Computed values

A (110)-oriented surface of B2 ZrOs (7.0 Å thin film) was studied in DFT (PBE), where its E_surf equals 2.40 J/m2.
Within DFT (PBE), a neutral vacant Cd site in CdZn3S2Se2 [P3m1] (supercell of 32 atoms) is found to have an average outward movement of the atoms coordinating the defect site of -0.160 Å and a maximum change in position of a host atom of 0.174 Å.
A nanosheet of Sn2SeS3 was studied in DFT (PBE), where its EA equals 5.30 eV.
O at the C position in HfZrC2 [R-3m] (1/14 substitution) was studied in DFT-LDA (remark: doubtful: it includes the strain energy of another functional's geometry), where its energy of substitution equals -4.86 eV.
Within PBE+D3(BJ), Sb at the Se position (next to 3 W) in TaWSe4 [P-6m2] (1-in-16 doping, with +0.5% equibiaxial strain parallel to (0001)) (remark: doubtful) is found to have a near-Fermi-level density of states (DOS, window half-width ≈ 0.4 eV) of 0.454 states/eV per atom.
Within PBE+D3(BJ), P at the S position (site 2 of 7) in WMo3S7Se [P3m1] (1/28 substitution) is found to have a unit-cell parameter a of 3.172 Å, a c-axis length of 24.13 Å, a mean dopant–neighbour distance over the 3 closest atoms of 2.419 Å and a change in cell volume per atom of -0.585 %.
A (0001)-oriented surface of trigonal Te (8.0 Å thin film) was studied in hybrid DFT (HSE06), where its work function equals 4.75 eV. In experiments on Te (A8, P3121), the work function is 4.76 eV (photoelectric).
Mg at the Ti position (site 2 of 3) in ZrTi3Si4 [Pm] (1/12 substitution) was studied in DFT (r2SCAN), where its near-Fermi-level density of states (DOS, window half-width ≈ 0.4 eV) equals 0.402 states/eV per atom.
Within DFT (PBEsol), TiWGe2Si2 [F222] is found to have a V/N of 14.3 Å³/atom.
SnSiO4 [Cmmm] was studied in DFT (PBEsol), where its V/N equals 10.0 Å³/atom.
Within PET-OMat-S (machine-learned potential), AgAu2In [F222] is found to have a V/N of 18.9 Å³/atom.
Within DFT (PBE), a (11-20)-oriented surface of Al2NP [R3m] (3.4 Å thin film) is found to have an E_surf of 0.39 J/m2.
VPt3 [Pm-3m] was studied in DFT (PBEsol), where its near-Fermi-level density of states (DOS, window half-width ≈ 0.2 eV) equals 1.129 states/eV per atom, its electron spin polarization in an energy window around E_F equals 75.10 % and its maximum local spin moment equals 1.425 μB. Experimentally, VPt3 (phase not stated) has an ordered moment of 1 μB (for V, 1.7 K, atomically ordered).
A (001)-oriented surface of monoclinic ZrO2 (5.2 Å thin film) was studied in HSE06@PBE, where its theoretical E_g equals 5.88 eV. When bulk ZrO2 (monoclinic, P21/c) is measured, the band gap is 5.83 eV (direct).
Within DFT (PBE), a neutral vacant Zn site in Ni2Zn3Si [Fd-3m] (supercell of 24 atoms) (remark: doubtful) is found to have a near-Fermi-level density of states (DOS, window half-width ≈ 0.4 eV) of 0.393 states/eV per atom.
Within DFT (PBE), a (010)-oriented surface of WMoC2S2 [Cm] (3.7 Å thin film) is found to have a theoretical E_g of 0.00 eV.